Simulation summary

According to r2SCAN+rVV10, layered hexagonal AlN co-doped with 8.33 cat% Mg and 8.33 cat% Ti, held flat (clamped to the wurtzite phase's (0001) plane at +2% biaxial strain, one quasi-random Al40Mg4Ti4N48 cell) has a mean Bader net atomic charge on aluminum of 2.53 e, a mean Bader net atomic charge on magnesium of 1.70 e, a mean Bader net atomic charge on titanium of 2.06 e and a mean Bader net atomic charge on nitrogen of -2.42 e.
At the rev-vdW-DF2 level, the reaction Al(C2H5)2Cl* → Al(C2H5)2* + Cl* on Al-terminated Ni2Al3(10-11) (remark: this method puts whole depositions too far uphill) shows a surface reaction energy ΔE, each adsorbate in its own cell of -0.16 eV.
According to PBEsol at r2SCAN's lattice, a H–S defect pair (H_i–S_As) in CuAu-I ordered In0.5Ga0.5As (In and Ga in alternate (001) planes (the real alloy is mostly random), charge 0, Cs symmetry, local vibrational mode: the highest of 5, mainly a stretch of Ga-H) has a harmonic vibrational frequency (64-site supercell, single k-point) of 1595 cm^-1.
According to r²SCAN, an O atom (bonded to 2 In and 1 Ga; 3.76 Å from the defect) at interstitial H (charge +1; as a hydroxyl; nearest metals Ga at 2.4 Å, Zn at 2.6 Å, Zn at 2.7 Å, In at 2.7 Å and Ga at 3.0 Å) in a-InGaZnO (In:Ga:Zn = 2:1:3) (remark: such values missed their lab check; a learned potential made the glass; the sign means little, as η is near 1) has a ¹⁷O NMR quadrupolar coupling parameter C_Q of 3.47 MHz and an EFG asymmetry parameter η of 0.98.
According to rev-vdW-DF2, Cl adatom on PF3-precovered (4.0 per nm²), Si-terminated tetragonal MoSi2(112) (1.24 nm² cell) (remark: the surface itself rearranges; the layer rearranges into a lower form than its reference; an adsorbed state may be short-lived; the layer has a lower arrangement that the search missed; the search may have missed a lower arrangement of the layer) has a shortest Cl-Si distance (adsorbate Cl, surface Si) of 2.11 Å.
According to r²SCAN, a Ga atom (bonded to 4 O; 2.93 Å from the defect) at an O vacancy (charge 0; the missing O was bonded to 2 Ga and 1 Zn; nearest metals Ga at 1.3 Å, Zn at 1.8 Å, Ga at 2.4 Å, Ga at 2.9 Å and Zn at 3.5 Å) in amorphous Ga-Zn-O with Ga:Zn = 5:1 (remark: not checked against measurements; a learned potential made the glass; with the core hole its sign may differ) has an initial-state Ga 1s core-level binding energy shift relative to the Ga average in the defect-free film of -0.06 eV and a ΔE_B(Ga 1s, initial state) with respect to the same site in the defect-free cell of 0.05 eV.
At the r2SCAN on r2SCAN+rVV10 geometries level, a C atom (in C6H16N2Zr; bonded to 2 H, N and C; one of 2 alike) of the adsorbed product of the step O-H* + O-Zr(NEtMe)3* → (O)2Zr(NEtMe)2* + HNEtMe (earlier: Zr(NEtMe)4 binds at O-H and loses NEtMe as HNEtMe) on non-crystalline SiO2 carrying 4.1 OH per nm² of surface (coverage 0.69 per nm²) (remark: one small patch, and a learned potential made the glass; the surface is metastable, as it has a lower form; the product may have lower forms) shows a C Bader charge (ground state) of 0.39 e, a Bader charge of C with the core hole (hole charge included) of -0.74 e, an increase in the adsorbate's Bader electron population with the core hole (an overestimate of the charge transfer) of 0.09 and a highest minus lowest initial-state C 1s core-level shift (CLS) among like atoms of 0.28 eV.
According to ωB97M-V/SMD//B3LYP-D4, the intermediate in the aqueous cleavage of the Si-Si bond of SiHF-Si on an edge of a ten-atom cage cut from silicon and capped with H, as on a (100) face (a cluster model of silicon) by acid hydrolysis with H3O⁺ (3 further explicit waters, etchant at 1 mol/L, associative path; at this point: adduct) has a Si-Si WBO (bond to leaving group) of 0.78, a q_IAO(central Si) of 0.93 e, a net atomic charge of the leaving Si from IAO population analysis of -0.13 e and a WBI(Si–O, new bond) of 0.62.
At the ωB97X-D3(BJ) level, the reactant complex of the gas-phase oxidative addition CuCp + HI → CuHCpI (singlet) shows a S − ΣS(free reactants) at 298 K, 1 bar of -103.0 J/(mol K) and a sum of Hirshfeld atomic charges Σq over the fragment from reactant 1 of -0.16 e.
At the r2SCAN+rVV10//rev-vdW-DF2 level, the surface dissociation step Al(CH3)3F* + * → Al(CH3)3* + F* on Al/Ru-terminated RuAl(110) (remark: this method puts whole depositions too far uphill; a bond is so stretched that an adsorbate may be little more than its pieces; the slab's lower magnetic state isn't used) shows a surface reaction energy ΔE, each adsorbate in its own cell of -0.14 eV.
According to LAK on r2SCAN geometries, MgZnO2 (Pmc21) with W on 3.12% of the Mg sites (6.6×10²⁰ cm⁻³) (ordered alloy, periodic array of neutral dopants, at the undoped r2SCAN lattice, site symmetry m, no spin-orbit coupling) (remark: not checked against measurements; another form is close in energy, and other methods may prefer it) has a doping-induced shift of the lowest majority-spin CBM sublevel of -0.774 eV, a fraction of the majority-spin conduction-band-edge spectral weight in the lowest of its split levels of 27 %, a shift ΔE of the second-lowest CBM-derived majority-spin level upon doping of 0.234 eV and a majority-spin spectral weight of the second-lowest level of the split bottom of the conduction band of 69 %.
At the HSE06 on r2SCAN+rVV10 geometries level, ZrO2:(La,Nb) in the polar Pca2₁ phase, on 6.25% and 6.25% of cation sites respectively ((001) film at +2% biaxial strain, one quasi-random Zr28La2Nb2O64 cell, uniform polarization reversal through the tetragonal structure) (remark: not checked against measurements; the path passes a structure below both polar states; the tetragonal structure is no minimum here, so the path may pass by others) shows an energy barrier for polarization reversal of 12.9 meV per formula unit.
According to r²SCAN, a free-standing 0.89 nm thick (001) film of Cu3Al in Pmmn (with the a axis shorter than b, 8 atomic layers, both faces Al/Cu-terminated and cut 0.77 Å above the next Cu layer, 300 K, current along [010]) (remark: not checked against measurements) has a ballistic conductance per unit width at E − E_F = -0.2 eV of 10.2 G₀/nm, a ballistic conductance per unit width at E − E_F = -0.1 eV of 9.69 G₀/nm, a ballistic conductance per unit width at E − E_F = +0.1 eV of 9.91 G₀/nm and a ballistic conductance per unit width at E − E_F = +0.2 eV of 10.6 G₀/nm.
At the PBE0-D3(BJ) on r2SCAN+rVV10 geometries level, one triplet O2 molecule in Ta2O5 in the amorphous state (at one cell's lowest site, centred 2.45 Å from the nearest atom of the undisturbed glass, closest contact O to O 2.60 Å) (remark: not checked against measurements; a learned potential made the glass; the search can miss sites where the gas takes an electron or reacts) shows a gas insertion energy E_ins (w.r.t. the free gas, negative for binding) of 0.23 eV.
According to r2SCAN+rVV10//rev-vdW-DF2, the reaction HCOOH* → HCO* + OH* on Ru(10-15) precovered with 2.4 Me-amd per nm² (1.69 nm² cell, Me-amd: N,N'-dimethylacetamidinate) (remark: the same calculation in rev-vdW-DF2 missed its lab check on clean surfaces' barriers) has a forward activation barrier from the adsorbed reactant of 0.13 eV.
At the HSE06 level, interstitial oxygen close to the interface between Al2O3 and GaN(0001) (0.0 Å into the GaN from interface 2, the N face, (000-1), of GaN against Al2O3, bonded to 3 Ga at charge +2, bonded to 3 Al at charge -2) (remark: one site in one model; shallow levels aren't counted; includes a wider rearrangement of the stack; the defect moves or rebonds away from this site; its depth differs with its charge) shows a stable defect charge at E_F − E_V = 0, with E_V that of GaN of 2 e and an equilibrium charge state with E_F at the conduction band edge of GaN of -2 e.
At the PBEsol ΔSCF on r2SCAN+rVV10 geometries level, an O atom (bonded to H and C, and to In of the surface; donating an H bond to O) of intact adsorbed hexafluoroacetylacetone (enol) on bare (111) surface of cubic bixbyite In2O3 (coverage 0.56 per nm²) (remark: its lab check passed, but had no case like this) shows an O 1s binding energy (referenced to the vacuum level of the adsorbate-free surface, calibrated to one measured line) of 537.99 eV and an O 1s binding energy shift relative to the substrate peak of 2.89 eV.
At the HSE06 level, a Ge-on-Y substitution in cubic Y2O3 in Ia-3 (charge 0, spin 1/2, on the Y site with 6 O at a mean 2.28 Å, about C3 symmetry) (remark: this charge is never the stable one) shows a spin population summed over all Ge atoms of 0.47 electrons, a spin population summed over all O atoms of 0.49 electrons and a spin population summed over all Y atoms of 0.04 electrons.
According to r²SCAN, W on C's site in C in Fd-3m (net spin 1 μB at charge -1 and 0 μB at charge -2, in a metastable form at charge -1) (remark: such values missed their lab check) has a full width at half maximum of the emission band at 0 K for electron capture at charge -1 of 0.26 eV and an emission linewidth at 0 K for hole capture by the -2 charge state of 0.20 eV.
At the PBEsol on HSE06 geometries level, Al on La's site next to a vacancy of O in hexagonal La2O3 in P-3m1 (charge +1, spin 1/2, on the O site with 6 La at a mean 2.73 Å, about Cs symmetry, nucleus: La with 7 O at 2.38 to 2.70 Å, 6.15 Å from the atom with the most spin) (remark: the isotropic part lacks core polarization) shows an isotropic part of the ¹³⁹La hyperfine tensor of 18.7 MHz and a ¹³⁹La dipolar hyperfine term A_dip (A∥ = A_iso + 2A_dip) of 0.25 MHz.
At the HSE06 level, a Sn-on-Al substitution in normal spinel MgAl2O4 shows a nearest-neighbour Sn–O distance, charge state +1 of 2.03 Å, an off-centre displacement of the Sn atom at charge +1 of 0.00 Å, a nearest-neighbour Sn–O distance, charge state -1 of 2.21 Å, an off-centre displacement of the Sn atom at charge -1 of 0.26 Å, a nearest-neighbour Sn–O distance, charge state -3 of 2.32 Å and an off-centre displacement of the Sn atom at charge -3 of 0.03 Å.
According to PBEsol + Landauer transport, Ti substituting for Al at the Σ7 (321)[-111] symmetric tilt grain boundary in CsCl-type NiAl (1.09 solute atoms per nm²) (remark: the same calculation in r2SCAN missed its lab check on pure metals' clean boundaries; may not be converged) has a RA_doped − RA_clean of 0.151 fΩ m², a RA product of 0.860 fΩ m², a ⟨R⟩, average electron reflection probability of 47.4 % and a Landauer–Büttiker conductance per unit area of 0.5511 ×10¹⁵ S/m².
According to r2SCAN+rVV10//rev-vdW-DF2, the reaction SiH3N(CH3)2* → N(CH3)2* + SiH3* on Ru/Si-terminated CsCl-type RuSi(110) precovered with 7.2 Cl per nm² (0.97 nm² cell) (remark: the same calculation in rev-vdW-DF2 missed its lab check on clean surfaces' barriers; the surface itself rearranges; the layer rearranges into a higher form than its reference, and a lower one may exist; the barrier may be too high, as the path starts above the reactants' lowest state; only an estimate, as no saddle converged) has a forward activation barrier from the adsorbed reactant of 2.94 eV.
According to HSE06 on r2SCAN geometries, an O atom (neighbours Ga at 1.81 Å (which has 4 O), Ga at 1.82 Å (4 O), Ga at 1.92 Å (3 O); 3.01 Å from the defect) at an O vacancy (charge 0; the missing O was bonded to 3 Ga; nearest metals Ga at 1.6 Å, Ga at 1.6 Å, Ga at 2.7 Å, Ga at 3.1 Å and Ga at 3.6 Å) in amorphous Ga2O3 (remark: such values missed their lab check; a learned potential made the glass) has a ¹⁷O NMR quadrupolar coupling parameter C_Q of 5.64 MHz and an EFG asymmetry parameter η of 0.13.
According to LAK on r2SCAN geometries, a Zn atom (bonded to 4 O; 3.95 Å from the defect) at an O vacancy holding one H (charge -1; as H on metal; the missing O was bonded to 2 Ga and 1 Zn; nearest metals Ga at 1.4 Å, Zn at 1.9 Å, Ga at 2.3 Å, Ga at 3.0 Å and Zn at 3.4 Å) in InGaZnO4 in the amorphous state (remark: such values missed their lab check; a learned potential made the glass; it may ionize in a larger cell; metals trap two of the electrons, and in HSE06 such forms are almost never as stable as charge +1) has a nuclear quadrupole coupling constant C_Q of ⁶⁷Zn of 16.9 MHz.
According to HSE06 on r2SCAN geometries, an O atom (bonded to 2 Ga and 1 Zn; 3.83 Å from the defect) at interstitial H (charge -1; as H on metal; nearest metals Zn at 1.6 Å, Zn at 1.8 Å, Zn at 2.6 Å, Ga at 2.9 Å and Ga at 3.4 Å) in a-InGaZnO (In:Ga:Zn = 1:3:6) (remark: such values missed their lab check; a learned potential made the glass; usually not the lowest form at this charge; includes a lasting rearrangement of the glass) has a ¹⁷O NMR quadrupolar coupling parameter C_Q of 6.16 MHz.
According to LDA, anatase TiO2 with 1 Bi for Ti and 1 F for O in 16 formula units (lowest arrangement found, stress-free, space group P1, the ideal anatase cell's axes a ≤ b) (remark: the same calculation in r2SCAN+rVV10 missed its lab check; functionals give different space groups; the cell is polar, so this may be a frozen ferroelectric's response) has a soft-mode wavenumber along a of 256 cm^-1, a soft-mode frequency ω_s in the b direction of 41 cm^-1, a soft phonon frequency for polarization along c of 324 cm^-1, a Δε_soft/ε_ion along a of 0.34, a proportion of the ionic dielectric response along b arising from the soft phonon of 0.17 and a proportion of the ionic dielectric response along c arising from the soft phonon of 0.17.
At the harmonic transition-state theory on r2SCAN+rVV10//rev-vdW-DF2 level, the reaction H2* → 2 H* on Mo(321) precovered with 2.4 acac per nm² (1.67 nm² cell, acac: acetylacetonate) (remark: the same calculation in rev-vdW-DF2 missed its lab check on clean surfaces' barriers) shows a log10(k_rev/s⁻¹) at 300 °C, per site at unit coverages of 2.0 and a log₁₀ of the reaction probability per gas-surface collision at 300 °C, without blocking by the layer of 0.0.
According to HISS, interstitial O in amorphous In-Ga-Zn oxide (In:Ga:Zn = 1:1:4) (at a site where it rests at charge 0 as a peroxide ion, with O bonded to Zn at 2.00 Å, In at 2.20 Å, and O bonded to Zn at 1.97 Å, Zn at 1.99 Å) (remark: a learned potential made the glass; not checked against measurements, and a related check on crystals missed; one site in one model; includes a lasting rearrangement of the glass) has a charge-state transition level (-2/0) under the CBM of 1.36 eV and a charge-state transition level (-2/0) referenced to the VBM of 1.94 eV.
According to HSE06 on r2SCAN geometries, BAs (F-43m) with C on 6.25% of the As sites (2.3×10²¹ cm⁻³) (periodic array of neutral dopants, at the undoped r2SCAN lattice, no spin-orbit coupling) (remark: this method missed its lab check) has a computed E_g(charged) − E_g(neutral) for the undoped host with as many holes in jellium of -0.035 eV, an optical effective mass for the same hole doping modelled by a uniform neutralising background instead of dopants of 0.374 mₑ and an unscreened plasma energy of the undoped host at the same hole concentration with a jellium background of 2.90 eV.
According to r²SCAN, a free-standing wire, 1.86 nm across and running along [100], of TaAs in I41md (54 atoms per repeat, as Ta27As27) (remark: not checked against measurements; partly reconstructed from the ideal cut; magnetic here, unlike the bulk, perhaps spuriously) has an energy per atom relative to the bulk crystal at 0 K of 0.523 eV/atom and a surface excess energy based on nominal area at 0 K of 2.25 J m⁻².
At the r²SCAN level, Cu-for-Sc substitution at the Al3Sc(111)‖3C-SiC(111) (Si-terminated) coincidence interface (substituting on the most compressed Sc site, one solute atom per 1.16 nm², matched at 4:13 surface cells, rotated by 13.9°, SiC strained by 4.1% and 4.1%) (remark: not checked against measurements; an idealized interface, with no sites tried inside the SiC) shows a segregation energy E_seg (zero: solute substituting in bulk Al3Sc, negative: bound) of -1.53 eV.